Calculated properties

Formula & Case & Theory & Remark & Defect-induced initial-state Si 2p CLS of a single atom at 3.9 Å from the centre of the defect [eV] & Defect-induced initial-state Si 2p CLS of a single atom at 4.0 Å from the centre of the defect [eV] & Defect-induced O 1s core-level binding energy shift (initial-state approximation, mean of 2 atoms at 4.0 Å from the defect centre) [eV] \\
\hline
N-incorporated SiO2 on Si(001) & Si dangling bond (backed by three Si, a centre of the Pb family) (charge -1; 1.0 Å into the Si from the interface; nearest its centre are Si at 0.0 Å, Si at 2.3 Å and Si at 2.4 Å) in a stack & PBEsol on HSE06 geometries & atoms' shifts narrowly missed their lab check; one small model of the interface & -0.38 & -0.34 & -0.39 \\